DFT results

* LaY3Hf4O14 (R-3m), under biaxial strain of -1.5% in the (0001) plane: PET-MAD-S 1.6+D3(BJ) (machine-learned potential) elastic strain energy 7.010 meV per atom, half-trace of the in-plane stress tensor (compression negative) -5.819 GPa
* Ta2VWN4 (P3m1), under biaxial strain of -2.4% in the (0001) plane: PET-OMat-S (machine-learned potential) elastic strain energy 28.40 meV per atom, half-trace of the in-plane stress tensor (compression negative) -19.20 GPa
* NiAs-type AlAs, +2% [0001] uniaxial strain, lateral dimensions fixed: GFN1-xTB (tight binding) (remark: doubtful: it relaxed to a cell whose proportions differ from the given one's by over 8%) elastic strain energy 3.883 meV per atom, longitudinal stress in uniaxial tension (+) or compression (−) 3.145 GPa
* Fe3Si2 (R-3m), under biaxial strain of -2.25% in the (0001) plane: PBEsol (remark: doubtful) elastic strain energy 20.41 meV per atom
* Cs2NaMnH6 (P-3m1), under biaxial strain of +1.5% in the (0001) plane: MACE-MPA-0 (machine-learned potential) elastic strain energy 1.422 meV per atom, half-trace of the in-plane stress tensor (compression negative) 0.784 GPa
* Hg4ZnSe2Te3 (R3m), shear strain of +3% between the [0001] and [1-100] directions: BEEF-vdW elastic strain energy 1.065 meV per atom, stress in shear 0.321 GPa
* K2NiF4-type Ca2GeO4 (I4/mmm), uniaxial [110] strain of +0.5%: vdW-DF-cx elastic strain energy 0.193 meV per atom, longitudinal stress in uniaxial tension (+) or compression (−) 1.022 GPa
* KPH (P1), uniaxial [100] strain of -1.5%: PBEsol elastic strain energy 0.457 meV per atom, longitudinal stress in uniaxial tension (+) or compression (−) -0.168 GPa
* Sn4GeTe5 (I4), under biaxial strain of +3% in the (001) plane: PET-OMAD-S (machine-learned potential) elastic strain energy 19.21 meV per atom, half-trace of the in-plane stress tensor (compression negative) 3.185 GPa
* CdSnAsSb (Cc), uniaxial [001] strain of -2%: optPBE-vdW elastic strain energy 2.174 meV per atom, longitudinal stress in uniaxial tension (+) or compression (−) -1.009 GPa
* Fe3Ge (Fm-3m), +1.5% uniaxial strain along [111]: MACE-MPA-0 (machine-learned potential) elastic strain energy 2.333 meV per atom, longitudinal stress in uniaxial tension (+) or compression (−) 4.090 GPa
* BeZnSeTe (Pmm2), under biaxial strain of -3% in the (010) plane, other dimensions fixed: PBEsol elastic strain energy 19.86 meV per atom, half-trace of the in-plane stress tensor (compression negative) -5.093 GPa
* RbKCu4Cl4I2 (Pm), +1.5% biaxial strain in the (100) plane: r2SCAN elastic strain energy 0.558 meV per atom, half-trace of the in-plane stress tensor (compression negative) 0.285 GPa
* Ga6P2AsSb3 (P3m1), under biaxial strain of +2% in the (0001) plane: PET-MAD-S 1.6 (machine-learned potential) elastic strain energy 7.802 meV per atom, half-trace of the in-plane stress tensor (compression negative) 2.440 GPa
* cubic CaSiO3 perovskite, under biaxial strain of -2.25% in the (001) plane: SevenNet-0 (machine-learned potential) elastic strain energy 9.525 meV per atom, half-trace of the in-plane stress tensor (compression negative) -7.344 GPa
* V7Rh (I4/mmm), under biaxial strain of -2% in the (001) plane: r2SCAN (remark: doubtful) elastic strain energy 11.96 meV per atom
* triclinic CuWO4, under biaxial strain of +2.4% in the (001) plane: PET-OMat-S (machine-learned potential) elastic strain energy 7.819 meV per atom, half-trace of the in-plane stress tensor (compression negative) 4.229 GPa
* Fe6SnSi (P4/mmm), +3.6% [110] uniaxial strain, lateral dimensions fixed: PBEsol (remark: doubtful) elastic strain energy 10.34 meV per atom
* In2Ti2O7 (C2/m), under biaxial strain of +2% in the (001) plane, other dimensions fixed: HSE06 (remark: doubtful: two programs disagree under PBEsol) elastic strain energy 10.09 meV per atom
* PtIn2GeO6 (R3), +3.6% uniaxial strain along [0001]: vdW-DF2 elastic strain energy 3.861 meV per atom, longitudinal stress in uniaxial tension (+) or compression (−) 2.635 GPa
* PbSb2O6 (P-31m), -4.5% biaxial strain in the (0001) plane: MACE-MPA-0 (machine-learned potential) elastic strain energy 50.68 meV per atom, half-trace of the in-plane stress tensor (compression negative) -12.28 GPa
* Mg3Y2Co2 (Cmmm), shear strain of +2.4% between the [100] and [010] directions: PET-OMat-S (machine-learned potential) elastic strain energy 1.257 meV per atom, stress in shear 0.774 GPa
* CoPdNi3 (Imm2), uniaxial [001] strain of +2.4%: MACE-MPA-0 (machine-learned potential) elastic strain energy 3.834 meV per atom, longitudinal stress in uniaxial tension (+) or compression (−) 4.038 GPa
* Sr4AuZn3 (Pmm2), under biaxial strain of -2% in the (001) plane: PBEsol (remark: doubtful) elastic strain energy 2.915 meV per atom
* Y5Nb2O12 (C2/m), under biaxial strain of +2% in the (001) plane: MACE-MPA-0 (machine-learned potential) elastic strain energy 8.341 meV per atom, half-trace of the in-plane stress tensor (compression negative) 4.708 GPa
* TiCu2Al (P6_3/mmc), under biaxial strain of -1.5% in the (0001) plane: PET-OMat-S (machine-learned potential) elastic strain energy 5.910 meV per atom, half-trace of the in-plane stress tensor (compression negative) -4.559 GPa
* B7N5P2 (R3m), under biaxial strain of +1.5% in the (11-20) plane, other dimensions fixed: SevenNet-0 (machine-learned potential) elastic strain energy 5.968 meV per atom, half-trace of the in-plane stress tensor (compression negative) 8.156 GPa
* D019 Ti3Sn, under biaxial strain of +2% in the (0001) plane: r2SCAN elastic strain energy 9.818 meV per atom, half-trace of the in-plane stress tensor (compression negative) 4.536 GPa
* YAlCO (R-3m), uniaxial [11-20] strain of -1.6%: SevenNet-l3i5 (machine-learned potential) elastic strain energy 2.565 meV per atom, longitudinal stress in uniaxial tension (+) or compression (−) -3.818 GPa
* ZnRhSi2 (P4/nmm), +4.5% uniaxial strain along [010]: HSE06 (remark: doubtful) elastic strain energy 2.816 meV per atom
* HfZr2N (Immm), under biaxial strain of +0.75% in the (001) plane: PET-OMat-S (machine-learned potential) elastic strain energy 1.964 meV per atom, half-trace of the in-plane stress tensor (compression negative) 2.272 GPa
* Sr2Ni6Sn (C2/m), +1% uniaxial strain along [100], other dimensions held: SevenNet-l3i5 (machine-learned potential) elastic strain energy 0.566 meV per atom, longitudinal stress in uniaxial tension (+) or compression (−) 1.044 GPa